Task: estimate the HSE06 result for an interstitial H atom near the interface of HfO₂ with GaAs(110) (5.4 Å into the amorphous HfO2 from interface 1, the upper (110) face of GaAs against HfO2, bonded to 1 O at charge +1, bonded to 2 Hf at charge -1) (remark: one site in one model; one charge is only metastable; the H stays a proton, with its electrons on the stack's own atoms; this method missed its lab check; includes rebonding).
Answer: ΔQ (0/-1) 12.3 amu^½ Å

Q: What does DD-r²SCAN give for a N substitutional on O (NO) in polar orthorhombic hafnium(IV) oxide [Pca2₁, no. 29] (on the O site with 4 Hf neighbours at a mean 2.18 Å, net spin 0 μB at charge +5 and 1 μB at charge +4, in a metastable form at charge +5) (remark: it has rearranged away from the named sites; one charge is never the lowest (negative U); an unsure charge correction; a lower structure may be missing)?
A: The ΔQ (+5/+4) is 3.26 amu^½ Å and the largest atomic displacement between the +5 and +4 charge states is 0.17 Å.